- orthorhombic HfO<sub>2</sub> (Pca2<sub>1</sub>, #29), titanium substituting for hafnium, charge +1, spin 1/2, about C1 symmetry, nucleus: Hf with 7 O at 2.09 to 2.23 Å, 2.13 Å from the atom with the most spin: HSE06 hybrid DFT (remark: hardly checked against measurements for such a metal; a lower, rearranged state exists; the electron may be partly the host's own; the isotropic part lacks core polarization) isotropic ¹⁷⁷Hf hyperfine coupling a -16.6 MHz, axial ¹⁷⁷Hf hyperfine coupling b (A∥ = a + 2b) -0.54 MHz
- HfZrO4 (Pc), Mg on Hf's site next to Ta on Hf's site, polar orthorhombic phase, Hf and Zr in alternate (001) planes, charge -2, spin 1/2, about C1 symmetry, nucleus: Hf with 7 O at 2.04 to 2.27 Å, 3.8 Å from the atom with the most spin: DD-PBE0 on HSE06 geometries (remark: hardly checked against measurements for such a metal; the isotropic part lacks core polarization) isotropic ¹⁷⁷Hf hyperfine coupling a 2.10 MHz, axial ¹⁷⁷Hf hyperfine coupling b (A∥ = a + 2b) 0.36 MHz